IrF4 in Fdd2, +1% biaxial strain in the (100) plane by HSE → net magnetization 0.2 μB per atom
Sc3Ru2Fe in P4/mmm, at 12 GPa by SCAN+rVV10 → net magnetization 0.3 μB per atom
MnPtS₂ in R3̄m by PBEsol+SOC → net magnetization 0.5 μB per atom
Mn3FePt4 in P2/m by GGA-PBEsol → net magnetization 1.9 μB per atom
ZrHfCrC in P-6m2 by GGA-PBEsol → net magnetization 0.1 μB per atom
Ti₂Co in I4/mmm, uniaxial strain ε = +1.2% along [110] by HSE → net magnetization 0.2 μB per atom
Mg₂ScMoO₆ in C2/m by HSE (remark: doubtful) → net magnetization 0.1 μB per atom
FeCo₄Ga₃ in P4/mmm by LDA → net magnetization 0.6 μB per atom
spinel Ni₂GeO₄, pressurized to 2.5 GPa by r²SCAN → net magnetization 0.6 μB per atom
Fe7Sn in I4/mmm by SCAN+rVV10 → net magnetization 2.2 μB per atom
Ir2CoZn in C2/m, spins parallel by LDA → net magnetization 0.1 μB per atom
Cr₂Ga₂Se₅ in P3̄m1 by rVV10 → net magnetization 0.8 μB per atom
TiMnFe₄ in F4̄3m by r²SCAN (remark: doubtful) → net magnetization 1.9 μB per atom
Fe5Ge in P-3m1, on the lattice of Fe5Sn by GGA-PBEsol → net magnetization 1.9 μB per atom
Ni₆ZnSn in P6̄m2 by r²SCAN → net magnetization 0.2 μB per atom
UCu₂P₂ in P3̄m1, (101̄0) in-plane biaxial strain of +1.5% by GGA-PBEsol (remark: doubtful) → net magnetization 0.4 μB per atom
H₆VO₃F₃ in R3m by v2-sregTM → net magnetization 0.2 μB per atom
TaRuCoAl in Pmmm, on the lattice of TaRuCoCu by SOGGA → net magnetization 0.0 μB per atom
Mn5Ir4 in I4/mmm, at 12 GPa by r²SCAN (remark: not the ground state) → net magnetization 0.8 μB per atom
CrFe₂Ni₅ in I4/mmm, (001) in-plane biaxial strain of -3% by LDA (VWN) (remark: doubtful) → net magnetization 0.6 μB per atom
Fe₂Pd₆CuAg in Cm by r²SCAN → net magnetization 0.8 μB per atom
CrCo₄Ga₃ in P4/mmm by r²SCAN → net magnetization 0.5 μB per atom [experiment: CoCr0.25Ga0.75 (alloy): saturation moment per atom = 0.35 μB (0 K, quenched, bulk magnetic measurements)]
Sc₂MnNi₃ in Cmmm by MS-B86bl → net magnetization 0.7 μB per atom
Ca₃RuO₆ in C2/m, in the unit cell of Ba₃RuO₆ by r²SCAN → net magnetization 0.2 μB per atom